Computed values

At the GGA-PBE level, the (11-20) surface of BaSrO2 in R-3m (7.6 Å film) shows an ionization potential of 2.94 eV. At the GGA-PBE level, a rhombohedral ZnMg₃O₄(112̄0) slab in R3̄m, #166 (4.5 Å film) shows an ionization potential of 4.35 eV. At the DFT-LDA level, an atomically thin sheet of hexagonal PtO₂ in P6₃mc, #186 (2 layers) shows an ionization potential of 7.28 eV. At the r2SCAN meta-GGA level, a monoclinic NaHS(100) slab in P2₁/m, #11 (11.3 Å film) shows an ionization potential of 5.17 eV.